Calculated properties

| Crystal | Space group | System | Theory | Remark | Result |
|---|---|---|---|---|---|
| amorphous InGaZnO4 cooled from the melt at 3 K/ps | - | O atom (bonded to 2 In, 1 Ga and 1 Zn; 2.95 Å from the defect) at interstitial H (charge +1; as a hydroxyl; nearest metals Ga at 2.5 Å, Zn at 2.7 Å, Zn at 2.7 Å, In at 2.8 Å and Zn at 2.8 Å) | LAK on r2SCAN geometries | such values missed their lab check; a learned potential made the glass | ¹⁷O NMR quadrupolar coupling parameter C_Q 3.96 MHz |
| (101) surface of α-cristobalite SiO2 with a single-silanol density of 4.9 nm⁻² | - | N atom (in C4H12NO3Si; bonded to 2 C and Si; accepting an H bond from O) of the adsorbed product of the step O-SiMe2(NMe2)* + O3 → O-SiMe2(NMeCH2-OOOH)* (earlier: SiMe2(NMe2)2 binds at O-H and loses NMe2 as HNMe2), surface concentration Γ = 0.61 nm⁻² | PBEsol ΔSCF on r2SCAN+rVV10 geometries | not checked against measurements; the product may have lower forms | N 1s BE shift referenced to N attached to 2 C and one Si in BDMADMS vapor 1.06 eV |
| Co at the (10-13)[1-210] symmetric tilt grain boundary in hcp Ru | - | one solute atom per 0.67 nm² | RPBE | only its sign in r2SCAN was checked against measurements | change in Griffith work of interfacial separation per solute atom (Rice-Wang, negative if embrittling), solute kept at the site where cleavage finds it -0.19 eV |
| dissociative attachment (e + Ag(OH) → OH⁻ + Ag, gas phase) | - | - | PBE0-D3(BJ)//ωB97X-D3(BJ) | not checked against measurements | 0 K thermochemical limit for the reaction 0.61 eV |
| W (110), bare | - | bis(ethylcyclopentadienyl)ruthenium adsorbed on a full inhibitor layer of 3-hexyne (bound by hexyne → C6H9* + ½ H2; 3.4 per nm²), supercell area of 1.48 nm² | rev-vdW-DF2//r2SCAN+rVV10 | not checked against measurements | molecular ΔE_ads (negative for binding) -0.67 eV |
| zinc oxide | - | In at the Zn position next to Sn at the Zn position, charge +1, atom: Sn with 4 O at 2.06 to 2.20 Å, part of the defect | r2SCAN ΔSCF | such values missed their lab check, which had only other elements | Sn 3d core-level binding energy shift relative to substitutional Sn on the Zn site in charge state +2 -1.84 eV; initial-state Sn 3d binding-energy shift with respect to the Sn_Zn defect with charge +2 -1.20 eV; core-hole screening contribution to the Sn 3d binding-energy shift with respect to substitutional Sn_Zn with charge +2 -0.64 eV |
| β-silicon nitride | - | C at the Si position next to O at the N position, charge 0, spin 1/2, on the N site with 3 Si at a mean 1.73 Å, about Cs symmetry, nucleus: N with 1 C at 1.46 Å and 2 Si at 1.76 to 1.78 Å, 1.46 Å from the atom with the most spin, mean of 2 alike | PBEsol on HSE06 geometries | - | ¹⁴N Fermi contact hyperfine constant 8.01 MHz; ¹⁴N anisotropic hyperfine constant b (A∥ = a + 2b) 2.50 MHz; Voronoi atomic spin population ρ 0.061 electrons |
| amorphous In-Ga-Zn-O (In:Ga:Zn = 2:1:1) | - | O atom (bonded to 1 In, 1 Ga and 2 Zn; 3.16 Å from the defect) at an O vacancy holding one H (charge -1; as H on metal; the missing O was bonded to 1 In and 2 Ga; nearest metals Ga at 1.9 Å, In at 2.0 Å, Ga at 2.7 Å, Zn at 3.1 Å and Zn at 3.3 Å) | DFT-r2SCAN | not checked against measurements; a learned potential made the glass; it may ionize in a larger cell; metals trap two of the electrons, and in HSE06 such forms are almost never as stable as charge +1; without the cell's charged background, about 0.2 eV higher per unit of positive charge; with the core hole its sign may differ | initial-state oxygen 1s core-electron binding energy minus its mean value in the film without defects 0.02 eV; defect-induced initial-state shift in the O 1s binding energy of the same atom -0.05 eV |
| dimerized Si(100)-(2×1) surface saturated with one H atom per dimer atom | - | reaction Si-H* + Hf(MeCp)2Me(OMe) → Si-Hf(MeCp)2Me* + MeOH (Hf(MeCp)2Me(OMe) = methoxo(methyl)bis(methylcyclopentadienyl)hafnium), supercell area of 1.18 nm² | HSE06-D3(BJ)//r2SCAN+rVV10 | r2SCAN+rVV10 missed its lab check on barriers; a lower path may exist; the saddle may be that of another motion | reaction barrier from the adsorbed state 1.23 eV; E_TS relative to the separated reactants 0.39 eV |
| hexagonal lanthana | P-3m1 | F at the O position, charge 0, spin 1/2, on the O site with 6 La at a mean 2.73 Å, about C3v symmetry, nucleus: La with 7 O at 2.35 to 2.73 Å, 3.88 Å from the atom with the most spin, mean of 3 alike | DFT-HSE06 | hardly checked against measurements for such a metal; this charge is never the stable one; the defect's images may have set the spin's place; the orbital term is left out, and may be large; the isotropic part lacks core polarization | ¹³⁹La isotropic hyperfine coupling constant 2.20 MHz; ¹³⁹La dipolar hyperfine term A_dip (A∥ = A_iso + 2A_dip) -0.07 MHz |
| hydroxylated α-Al2O3(0001), with 15.3 bridging OH per nm² | - | O atom (in CH3O3S, which has no bond to the surface; bonded to S; accepting an H bond from O; one of 2 alike) of reacted MeSO3H (split into CH3O3S (with no bond to the surface) and H (on O)), coverage 0.73 per nm² | r2SCAN+rVV10 | other products may be lower | interatomic distance between bonded O and S atoms 1.45 Å; accepted H-bond length (H···acceptor, O donor) 1.90 Å; z coordinate relative to the highest non-hydrogen atom of the slab without adsorbate 2.8 Å |
| cubic Cu2HfIn | Fm-3m | - | r2SCAN + Boltzmann transport | this method missed its lab check | electron mean free path λ at 295 K, from the ρλ product and the phonon-limited resistivity 9.81 nm; current-weighted mean electron scattering length λ_mfp at 295 K 10.0 nm |